First-principles data

Pt in Fm-3m, substitutional Cr on the Pt site at the maximum of the generalized stacking fault energy (GSFE) curve for 1/6[11-2] slip on the (111) plane by DFT (r2SCAN) (remark: this method probably overstates the magnetism) -> Bader charge of Cr at the site nearest the fault plane 1.20 e, dNN(Cr), site closest to fault plane 2.74 angstrom, Bader charge of Cr far from the fault 1.22 e, shortest interatomic distance to Cr at a site far from the fault 2.743 angstrom, V_rel (far from the fault) -1.8 Å³
NbB2 in P6/mmm, Cr hopping between interstitial positions by DFT (r2SCAN) -> Bader charge on Cr at the saddle point 0.29 e, μ(Cr) at the transition state 0 μB, defect relaxation volume in the saddle-point configuration 18.2 Å³, nearest chromium-boron distance at the transition state 1.97 angstrom, nearest chromium-niobium distance at the transition state 2.07 angstrom
RuAl in Pm-3m, vacancy-mediated migration of Cr, on the Al sublattice, in a pair with one Al vacancy by DFT (r2SCAN) -> Bader charge on Cr at the saddle point 0.83 e, μ(Cr) at the transition state 1.24 μB, defect relaxation volume in the saddle-point configuration 0.0 Å³, nearest chromium-ruthenium distance at the transition state 2.23 angstrom
Ta4N3 in I4/mmm, Cr_{i}, vacancy-ordered rock-salt structure by DFT (r2SCAN) -> Bader charge on Cr 0.07 e, local magnetic moment on Cr 0 μB, V_rel 12.8 Å³, d_min(Cr-N) 2.19 angstrom, d_min(Cr-Ta) 2.25 angstrom